crystal; system; method; remark; ΔG° at 25 °C [kJ mol⁻¹]
aqueous conversion of [Ca(C2H6O7P2)(H2O)5] (capped trigonal prismatic, singlet, ligand bound by 2 phosphoryl O, protonated at alcohol O and phosphoryl O ×2) to [Ca(C2H6O7P2)(H2O)6] (dodecahedral, singlet, ligand bound by 2 phosphoryl O, protonated at alcohol O and phosphoryl O ×2); "balanced by liquid water; ligand, in any protonation state: 1-hydroxyethane-1,1-diphosphonate"; ωB97M-V/SMD//B3LYP-D4 with no outer waters; not checked against measurements; 4.6
aqueous conversion of [Fe(C2H8N2)2(H2O)2]³⁺ (octahedral, doublet, ligand bound by 4 amine N) to [Fe(C2H9N2)2(OH)2(H2O)2]³⁺ (octahedral, sextet, ligand bound by 2 amine N, protonated at amine N ×2); "balanced by liquid water; ligand, in any protonation state: ethylenediamine"; ωB97M-V/SMD//B3LYP-D4 with no outer waters; not checked against measurements; -6.9
aqueous conversion of [Bi(H2O2)(OH)(H2O)4]²⁺ (distorted pentagonal pyramidal, singlet, ligand bound by 1 OH, protonated at O and coordinated O) to [Bi(HO2)(H2O)5]²⁺ (pentagonal pyramidal, singlet, ligand bound by 1 O, protonated at O); "balanced by liquid water; ligand, in any protonation state: peroxide"; r²SCAN-D4/SMD//B3LYP-D4 with no outer waters; not checked against measurements; -3.1
aqueous conversion of [Cu(C2H3O2)(OH)(H2O)3] (square pyramidal, doublet, ligand bound by 1 carboxyl O) to [Cu(C2H3O2)(OH)(H2O)2] (square planar, doublet, ligand bound by 1 carboxyl O); "balanced by liquid water; ligand, in any protonation state: acetate"; r²SCAN-D4/SMD//B3LYP-D4 with no outer waters; not checked against measurements; 2.5
aqueous conversion of [In(C6H4O2)2(H2O)2]⁻ (octahedral, singlet, ligand bound by 4 phenolic O) to [In(C6H4O2)2(H2O)]⁻ (square pyramidal, singlet, ligand bound by 4 phenolic O); "balanced by liquid water; ligand, in any protonation state: catecholate"; ωB97M-V/SMD//B3LYP-D4 with no outer waters; not checked against measurements; 8.9
aqueous conversion of [Ru(C6H15NO3)(H2O)3]³⁺ (octahedral, doublet, ligand bound by 2 alcohol OH and 1 amine N, protonated at alcohol O and coordinated alcohol O ×2) to [Ru(C6H15NO3)(H2O)4]³⁺ (octahedral, doublet, ligand bound by 1 alcohol OH and 1 amine N, protonated at alcohol O ×2 and coordinated alcohol O); "balanced by liquid water; ligand, in any protonation state: triethanolamine"; PBE0-D3(BJ)/SMD//B3LYP-D4 with no outer waters; not checked against measurements; 22.7
aqueous conversion of [Sb(C4H3O6)(OH)]⁻ (distorted trigonal pyramidal, singlet, ligand bound by 1 alcohol O and 1 carboxyl O, protonated at alcohol O) to [Sb(C4H2O6)(H2O)]⁻ (seesaw, singlet, ligand bound by 2 alcohol O and 1 carboxyl O); "balanced by liquid water; ligand, in any protonation state: L-tartrate"; r²SCAN-D4/SMD//B3LYP-D4 with no outer waters; not checked against measurements; 4.1
aqueous conversion of [Mo(OH)4(H2O)2] (octahedral, triplet) to [Mo(OH)4(H2O)] (trigonal bipyramidal, triplet); any H2O consumed or released counted as liquid water; ωB97M-V/SMD//B3LYP-D4 with 12 explicit outer waters and a learned potential's vibrations; "not checked against measurements; unsure by about 10 kJ/mol"; 23.0
aqueous conversion of [YF4(H2O)3]⁻ (distorted capped trigonal prismatic, singlet) to [YF4(H2O)]⁻ (trigonal bipyramidal, singlet); any H2O consumed or released counted as liquid water; LC-ωPBE-D3(BJ)/SMD//B3LYP-D4 with no outer waters; not checked against measurements; -18.3
the aqueous conversion of [Ca(HO2)(H2O)6]⁺ (distorted dodecahedral, singlet, ligand bound by 1 O and 1 OH, protonated at coordinated O) to [Ca(HO2)(H2O)7]⁺ (square antiprismatic, singlet, ligand bound by 1 OH, protonated at coordinated O); "balanced by liquid water; ligand, in any protonation state: peroxide"; r²SCAN-D4/SMD//B3LYP-D4 with no outer waters; not checked against measurements; 2.8
aqueous conversion of [Pb(HO2)(H2O)4]⁺ (roughly square pyramidal, singlet, ligand bound by 1 O, protonated at O) to [Pb(HO2)(H2O)3]⁺ (seesaw, singlet, ligand bound by 1 O, protonated at O); "balanced by liquid water; ligand, in any protonation state: peroxide"; PBE0-D3(BJ)/SMD//B3LYP-D4 with no outer waters; not checked against measurements; -10.5
the aqueous conversion of [Ti(C2O4)2(OH)2]²⁻ (distorted octahedral, singlet, ligand bound by 4 carboxyl O) to [TiO(C2O4)2]²⁻ (square pyramidal, singlet, ligand bound by 4 carboxyl O); "balanced by liquid water; ligand, in any protonation state: oxalate"; r²SCAN-D4/SMD//B3LYP-D4 with no outer waters; not checked against measurements; 20.9
the aqueous conversion of [MnF3(H2O)3]⁻ (distorted octahedral, sextet) to [MnF3(H2O)]⁻ (tetrahedral, sextet); balanced by liquid water; ωB97M-V/SMD//B3LYP-D4 with no outer waters; not checked against measurements; -15.2
aqueous conversion of [Cu(CH3O3S)(H2O)3] (roughly tetrahedral, singlet, ligand bound by 1 sulfuryl O) to [Cu(CH3O3S)(H2O)] (linear, singlet, ligand bound by 1 sulfuryl O); "balanced by liquid water; ligand, in any protonation state: methanesulfonate"; LC-ωPBE-D3(BJ)/SMD//B3LYP-D4 with no outer waters; not checked against measurements; -18.0
aqueous conversion of [Sn(H2PO4)(H2O)4]⁺ (roughly square pyramidal, singlet, ligand bound by 1 phosphoryl O, protonated at phosphoryl O ×2) to [Sn(H2PO4)(H2O)3]⁺ (seesaw, singlet, ligand bound by 1 phosphoryl O, protonated at phosphoryl O ×2); "balanced by liquid water; ligand, in any protonation state: phosphate"; PBE0-D3(BJ)/SMD//B3LYP-D4 with no outer waters; not checked against measurements; -6.5
aqueous conversion of [In(C7H3NO4)(H2O)4]⁺ (pentagonal bipyramidal, singlet, ligand bound by 2 carboxyl O and 1 ring N) to [In(C7H3NO4)(H2O)3]⁺ (octahedral, singlet, ligand bound by 2 carboxyl O and 1 ring N); "balanced by liquid water; ligand, in any protonation state: dipicolinate"; LC-ωPBE-D3(BJ)/SMD//B3LYP-D4 with no outer waters; not checked against measurements; 5.1